* Rb2MnTe2 (#72): r²SCAN+rVV10 shifted to the HSE06 gap refractive index at long wavelengths 2.13, electronic permittivity 4.55, refractive index at 589 nm 2.28, birefringence at long wavelengths 0.115, birefringence at 589 nm 0.160, Abbe number 9.1